Crystal  Functional  Remark  Static dielectric constant
Ti23.6Al7.9Ta2.7O65.8 glass  DFT (r2SCAN)  a learned potential made the glass  22.6
Ti25.3Hf6.5Ba2.4O65.9 glass  DFT (r2SCAN)  a learned potential made the glass  26.8
amorphous Hf55Sr36Y9 oxide  DFT (r2SCAN)  a learned potential made the glass  15.3
Sn17.2Ge10.3Ga6.9O65.5 glass  DFT (r2SCAN)  a learned potential made the glass  12.7
amorphous Ta80Nb13Ti7 oxide  DFT (r2SCAN)  a learned potential made the glass  20.5
Hf27.2Lu4.1Ti2.7O66 glass  DFT (r2SCAN)  a learned potential made the glass  19.6
amorphous Si50Ca27Al23 oxide  DFT (r2SCAN)  a learned potential made the glass  7.09
Si22.8Ba10.8Mg5O61.4 glass  DFT (r2SCAN)  a learned potential made the glass  8.36